First-principles data

With r²SCAN+U+rVV10, we obtain for monoclinic Ge2Te3 [C2/m] (temperature: 300) a lattice thermal conductivity along the most conductive direction at 300 K (BTE, r2SCAN+U) of 0.66 W/mK, an average lattice thermal conductivity of the isotopically pure crystal at 300 K (BTE, r2SCAN+U) of 0.55 W/mK, a 4-phonon to total scattering rate ratio τ_4ph⁻¹/τ_tot⁻¹ for heat-carrying modes (phonon BTE, r2SCAN+U, 300 K) of 22.7 %, a Λ50 (r2SCAN+U phonon BTE, 300 K) of 3.8 nm, a lattice thermal conductivity along the a axis at 300 K from the Boltzmann transport equation with r2SCAN+U of 0.62 W/mK and a κ_lat,b (300 K, BTE, r²SCAN+U) of 0.66 W/mK.

With r²SCAN+U, we obtain for monoclinic Ca2VO3 [C2/m] (temperature: 300) (remark: without scattering by spins) a lattice thermal conductivity along the most conductive direction at 300 K (BTE, r2SCAN+U) of 22.08 W/mK, an average lattice thermal conductivity of the isotopically pure crystal at 300 K (BTE, r2SCAN+U) of 20.90 W/mK, a lattice thermal conductivity along the a axis at 300 K from the Boltzmann transport equation with r2SCAN+U of 21.78 W/mK, a κ_lat,b (300 K, BTE, r²SCAN+U) of 19.97 W/mK and a lattice thermal conductivity along the c axis at 300 K (BTE, r2SCAN+U) of 20.71 W/mK.

Calculations on double perovskite Ba2NiMoO6 [Fm-3m] (temperature: 300, grain: 20) with r²SCAN+U (remark: without scattering by spins) yield a lattice thermal conductivity along the most conductive direction at 300 K (BTE, r2SCAN+U) of 6.56 W/mK, an average lattice thermal conductivity of the isotopically pure crystal at 300 K (BTE, r2SCAN+U) of 6.67 W/mK, a lattice thermal conductivity along the a axis at 300 K from the Boltzmann transport equation with r2SCAN+U of 6.56 W/mK, a κ_lat,b (300 K, BTE, r²SCAN+U) of 6.56 W/mK and a lattice thermal conductivity along the c axis at 300 K (BTE, r2SCAN+U) of 6.56 W/mK.

With r²SCAN+U, we obtain for orthorhombic Cr2O(PO4) [Pnma] (temperature: 300, grain: 50) (remark: without scattering by spins) a lattice thermal conductivity along the most conductive direction at 300 K (BTE, r2SCAN+U) of 9.43 W/mK, an average lattice thermal conductivity of the isotopically pure crystal at 300 K (BTE, r2SCAN+U) of 8.47 W/mK, a lattice thermal conductivity along the a axis at 300 K from the Boltzmann transport equation with r2SCAN+U of 6.81 W/mK, a κ_lat,b (300 K, BTE, r²SCAN+U) of 9.43 W/mK and a lattice thermal conductivity along the c axis at 300 K (BTE, r2SCAN+U) of 8.99 W/mK.

With r²SCAN+U, we obtain for monoclinic Co2(CO3)(OH)2 [P21/c] (remark: without scattering by spins) a lattice thermal conductivity along the most conductive direction at 300 K (BTE, r2SCAN+U) of 7.43 W/mK and an average lattice thermal conductivity of the isotopically pure crystal at 300 K (BTE, r2SCAN+U) of 4.42 W/mK.

Calculations on trigonal NiAsO3 [P-31m] (temperature: 300) with r²SCAN+U (remark: without scattering by spins) yield a lattice thermal conductivity along the most conductive direction at 300 K (BTE, r2SCAN+U) of 21.23 W/mK, an average lattice thermal conductivity of the isotopically pure crystal at 300 K (BTE, r2SCAN+U) of 19.24 W/mK, a lattice thermal conductivity along the a axis at 300 K from the Boltzmann transport equation with r2SCAN+U of 21.23 W/mK, a κ_lat,b (300 K, BTE, r²SCAN+U) of 21.23 W/mK and a lattice thermal conductivity along the c axis at 300 K (BTE, r2SCAN+U) of 14.75 W/mK.

Calculations on yavapaiite-type BaGe(PO4)2 [C2/m] (temperature: 300) with r²SCAN+U yield a lattice thermal conductivity along the most conductive direction at 300 K (BTE, r2SCAN+U) of 5.22 W/mK, an average lattice thermal conductivity of the isotopically pure crystal at 300 K (BTE, r2SCAN+U) of 3.55 W/mK, a 4-phonon to total scattering rate ratio τ_4ph⁻¹/τ_tot⁻¹ for heat-carrying modes (phonon BTE, r2SCAN+U, 300 K) of 15.0 %, a Λ50 (r2SCAN+U phonon BTE, 300 K) of 7.4 nm, a lattice thermal conductivity along the a axis at 300 K from the Boltzmann transport equation with r2SCAN+U of 3.00 W/mK and a κ_lat,b (300 K, BTE, r²SCAN+U) of 5.22 W/mK.

Calculations on monoclinic Cu2Mg(PO4)2 [P21/c] (temperature: 300) with r²SCAN+U (remark: without scattering by spins) yield a lattice thermal conductivity along the most conductive direction at 300 K (BTE, r2SCAN+U) of 2.70 W/mK, an average lattice thermal conductivity of the isotopically pure crystal at 300 K (BTE, r2SCAN+U) of 2.31 W/mK, a lattice thermal conductivity along the a axis at 300 K from the Boltzmann transport equation with r2SCAN+U of 1.99 W/mK, a κ_lat,b (300 K, BTE, r²SCAN+U) of 2.26 W/mK and a lattice thermal conductivity along the c axis at 300 K (BTE, r2SCAN+U) of 2.65 W/mK.